DFT results

orthorhombic zinc diphosphide in Pna2₁, orthorhombic, conduction electrons by r2SCAN+SOC → Seebeck coefficient at 600 K (doping 1e+18 per cm³) -622 μV/K, Seebeck coefficient at 600 K (doping 1e+19 per cm³) -425 μV/K, Seebeck coefficient at 600 K (doping 1e+20 per cm³) -235 μV/K, Seebeck coefficient at 600 K (doping 1e+21 per cm³) -81 μV/K